Calculated properties

Within r2SCAN+rVV10, a 6-atom Ru cluster on hydroxylated monoclinic HfO2(-111), with 2.3 terminal OH and 2.3 bridging OH per nm² (most stable three-dimensional or standing geometry) is found to have a shortest Ru-Ru distance within the cluster of 2.26 Å, a shortest distance to a surface O atom of 2.10 Å, a net Bader charge on the cluster of 0.27 e, a net Hirshfeld spin moment on the cluster of 3.8 μB and an adhesion energy against the free cluster frozen in this shape (positive if bound) of 6.25 eV.